outward F diffusion at Mo(111), F overlayer of areal density 9.7 nm⁻² (5 atoms per cell), most weakly held atom rising from its optimal site 2.15 to 4.3 Å beneath the surface to its optimal site no more than 2.15 Å beneath it, remainder left adsorbed; BEEF-vdW + harmonic transition-state theory on rescaled rev-vdW-DF2 geometries and vibrations (remark: not checked against measurements; metastable, as a structure with another adatom moved lies lower); log10 of the rate constant in s⁻¹ (200 °C): 10.7; log10 of the rate constant in s⁻¹ (300 °C): 11.1; log10 of the rate constant in s⁻¹ (400 °C): 11.4